Calculated properties

indium zinc oxide (amorphous, 1 In per 5 Zn), O atom (bonded to 1 In and 3 Zn; 3.47 Å from the defect) at interstitial H (charge -1; as H on metal; nearest metals Zn at 1.6 Å, Zn at 1.7 Å, Zn at 2.7 Å, Zn at 2.7 Å and Zn at 2.8 Å); r2SCAN meta-GGA (remark: such values missed their lab check; a learned potential made the glass; usually not the lowest form at this charge); quadrupole coupling C_Q of ¹⁷O: -2.29 MHz; field-gradient asymmetry η: 0.26